Calculated properties

r2SCAN+rVV10 gives polar orthorhombic Hf0.5Zr0.5O2 (space group Pca2_1) with 6.25% of the cations replaced by Ca and 12.5% by Nb (unstressed, one Hf13Zr13Nb4Ca2O64 SQS, uniform polarization inversion, SA-type oxygen displacement across the cation planes, Pbcm structure on the path) (remark: this method missed its lab check; real films switch at far lower fields) an intrinsic coercive field from the maximum slope of the switching path, forward of 16.0 MV/cm and a backward-switching intrinsic Ec, from the steepest gradient of the energy–polarization path of 18.5 MV/cm.

RPBE-D3//r2SCAN+rVV10 predicts that MeOH adsorbed on bare anatase TiO2(101) (coverage 0.86 per nm², intact) has an Ead (negative values indicate attraction to the surface) of -0.94 eV.

r2SCAN+rVV10 predicts that the etch step (*N)2SiF2 + HCl(g) → (*N)SiClF2 + *NH (HCl breaking the Si-N back bond; once the site has reacted with 1 HF; the site also has a dative bond to *NH) on amorphous Si3N4 functionalized with NH2 (4.3/nm²) and NH (4.3/nm²) (at the Si that starts bonded to F at 1.64, F at 1.68, N at 1.86, N at 1.96 and N at 1.97 Å, whose 1.86 Å bond breaks, 1.16 nm² cell) (remark: one patch of a glass that a learned potential made; one site of one small amorphous model; the saddle covers only a later part of the step; the surface is metastable, as it has a lower form) has a Si-Cl distance at the transition state (a bond that the reaction forms) of 2.73 Å, a N-H distance at the transition state (a bond that the reaction forms) of 1.56 Å, a scissile Cl–H bond length in the transition structure of 1.53 angstrom, a scissile Si–N bond length in the transition structure of 2.09 angstrom and a TS imaginary frequency (lower bound) of 968 cm^-1.

RPBE//r2SCAN+rVV10 predicts that the etch step *MoOF2 + *F → MoOF3(g) (the Mo is an adatom, and takes F from the terrace) on Mo(110) with 0.9 F/nm² on the terrace (simulation cell with a 1.12 nm² cross-section parallel to the surface) (remark: not checked against measurements; a structure isn't fully relaxed; the open-shell product is less sure) has a largest cumulative energy rise from any state to a later one on the reaction and desorption pathway of 2.64 eV.

CCSD(T)//ωB97X-D3(BJ) predicts that the gas-phase dissociative electron attachment e⁻ + tBuCOOH → (CH3)3CCO⁻ + OH (parent molecule: pivalic acid) (remark: not checked against measurements) has a thermochemical threshold at 0 K of 4.08 eV.

PBEsol predicts that C15 ScNi2 (at the r2SCAN equilibrium geometry) has a resistivity–mean free path product, constant-λ approximation of 14.4 ×10⁻¹⁶ Ω m².

r2SCAN gives an O atom (bonded to 1 In, 1 Ga and 2 Zn; to 2 Ga and 3 Zn without the defect; 2.97 Å from the defect) at interstitial H (charge +1; as a hydroxyl; nearest metals In at 2.5 Å, Zn at 2.6 Å, In at 2.6 Å, Zn at 2.7 Å and Ga at 2.9 Å) in amorphous InGaZnO4 of low density (5.53 g/cm³) (remark: not checked against measurements; a learned potential made the glass; includes a lasting rearrangement of the glass; without the cell's charged background, about 0.2 eV higher per unit of positive charge; with the core hole its sign may differ) an initial-state chemical shift of the O 1s binding energy from its mean in the defect-free film of 0.03 eV and an O 1s binding energy shift without final-state effects, relative to the same atom in the absence of the defect of 0.17 eV.

optB88-vdW//rev-vdW-DF2 gives Rh(CH3NC(CH2)NCH3)(CO)2 adsorbed on Si-terminated MnP-type RhSi(011) (axes b < a < c) (remark: the same calculation in rev-vdW-DF2 missed its lab check) a formation energy (reference states: Rh(s), CH4(g), NH3(g), H2O(g), H2(g)) of 5.68 eV.